Simulation summary

Task: estimate the r2SCAN meta-GGA result for orthorhombic platinum silicide (space group Pnma).
Answer: percent change of axes for 1 percent of volume (a) 0.39, percent change of axes for 1 percent of volume (b) 0.33 and percent change of axes for 1 percent of volume (c) 0.28

Q: What does r2SCAN meta-GGA give for columbite magnesium niobate?
A: The percent change of axes for 1 percent of volume (a) is 0.29, the percent change of axes for 1 percent of volume (b) is 0.43 and the percent change of axes for 1 percent of volume (c) is 0.28.

Task: estimate the r²SCAN+rVV10 result for CaAs (space group P-62m).
Answer: percent change of axes for 1 percent of volume (a) 0.33 and percent change of axes for 1 percent of volume (c) 0.35

Q: What does r²SCAN+rVV10 give for CdIn4Sb4Se (space group R3m)?
A: The percent change of axes for 1 percent of volume (a) is 0.33 and the percent change of axes for 1 percent of volume (c) is 0.34.

Task: estimate the r2SCAN meta-GGA result for WC-type niobium nitride.
Answer: percent change of axes for 1 percent of volume (a) 0.36 and percent change of axes for 1 percent of volume (c) 0.29

Task: estimate the r2SCAN meta-GGA result for LaAg2Si2 (space group I4/mmm).
Answer: percent change of axes for 1 percent of volume (a) 0.35 and percent change of axes for 1 percent of volume (c) 0.30

Task: estimate the r²SCAN+U result for FeSn(PO4)2 (space group P21/m).
Answer: percent change of axes for 1 percent of volume (a) 0.29, percent change of axes for 1 percent of volume (b) 0.37 and percent change of axes for 1 percent of volume (c) 0.35

Task: estimate the r2SCAN meta-GGA result for BaBe2(BO3)2 (space group Fddd).
Answer: percent change of axes for 1 percent of volume (a) 0.70, percent change of axes for 1 percent of volume (b) 0.29 and percent change of axes for 1 percent of volume (c) 0.01

Task: estimate the r2SCAN meta-GGA result for trivanadium tetrasulfide (space group C2/m).
Answer: percent change of axes for 1 percent of volume (a) 0.32, percent change of axes for 1 percent of volume (b) 0.39 and percent change of axes for 1 percent of volume (c) 0.34

Q: What does r²SCAN+rVV10 give for BiIn3S6 (space group P21/m)?
A: The percent change of axes for 1 percent of volume (a) is 0.20, the percent change of axes for 1 percent of volume (b) is 0.13 and the percent change of axes for 1 percent of volume (c) is 0.32.

Task: estimate the r²SCAN+U result for rosiaite-type manganese antimonate.
Answer: percent change of axes for 1 percent of volume (a) 0.16 and percent change of axes for 1 percent of volume (c) 0.67

Q: What does r2SCAN meta-GGA give for YMgAg (space group P-62m)?
A: The percent change of axes for 1 percent of volume (a) is 0.35 and the percent change of axes for 1 percent of volume (c) is 0.30.

Q: What does r2SCAN meta-GGA give for CuAu-ordered Ga0.5Al0.5N (space group P-4m2)?
A: The percent change of axes for 1 percent of volume (a) is 0.33 and the percent change of axes for 1 percent of volume (c) is 0.33.

Q: What does r²SCAN+rVV10 give for K2AuSb (space group Cmcm)?
A: The percent change of axes for 1 percent of volume (a) is 0.38, the percent change of axes for 1 percent of volume (b) is 0.06 and the percent change of axes for 1 percent of volume (c) is 0.57.

Task: estimate the r2SCAN meta-GGA result for BaMgO2 (space group P4/nmm).
Answer: percent change of axes for 1 percent of volume (a) 0.28 and percent change of axes for 1 percent of volume (c) 0.44

Q: What does r2SCAN meta-GGA give for Cu2Al2Se3S (space group C2)?
A: The percent change of axes for 1 percent of volume (a) is 0.31, the percent change of axes for 1 percent of volume (b) is 0.35 and the percent change of axes for 1 percent of volume (c) is 0.35.